Relaxed structures from a DFT study of a free-standing (110) film of 6 cation layers cut from tetragonal (P42/nmc) Hf0.5Zr0.5O2; indexed on a 3.6 × 3.6 × 5.2 Å cell, Hf and Zr in alternate planes, with 1 HF taken up on each face per 26 Å² cell

They can include metastable forms, forms that only their symmetry keeps from distorting, and reference structures, such as a clean host or a free molecule. Many lattices were held, and may come from another functional. Learned potentials proposed many of the starting structures, and made any amorphous part.

A film (2 F, 2 H, 6 Hf, 24 O and 6 Zr atoms), relaxed in r2SCAN+rVV10:
40
Lattice="5.0625 0 0 0 5.1806 0 0 0 29.8" pbc="T T F"
H 4.56 0.907 7.008
F 1.345 4.825 7.067
O 3.88 0.236 7.226
O 0.819 2.195 7.689
Hf 4.938 3.883 8.23
Zr 2.242 1.046 8.455
O 3.413 2.694 8.806
O 1.231 4.571 9.573
O 3.809 4.997 9.834
O 1.574 1.789 10.35
Hf 2.728 3.452 10.754
Zr 0.197 0.528 11.201
O 4.11 2.211 11.547
O 1.295 4.098 12.169
O 3.781 4.566 12.444
O 0.95 1.329 13.032
Hf 4.858 2.996 13.399
Zr 2.329 0.068 13.837
O 3.497 1.735 14.213
O 1.248 3.642 14.801
O 3.823 4.104 15.065
O 1.591 0.861 15.687
Hf 2.741 2.533 16.04
Zr 0.204 4.787 16.476
O 4.098 1.271 16.866
O 1.278 3.182 17.423
O 3.764 3.648 17.697
O 0.932 0.386 18.354
Hf 4.87 2.077 18.678
Zr 2.34 4.334 19.122
O 3.501 0.822 19.54
O 1.278 2.749 20.033
O 3.856 3.19 20.298
O 1.664 5.09 21.09
Hf 2.797 1.588 21.398
Zr 0.115 3.932 21.675
O 4.22 0.42 22.193
O 1.17 2.313 22.631
H 0.471 1.639 22.784
F 3.658 2.937 22.792
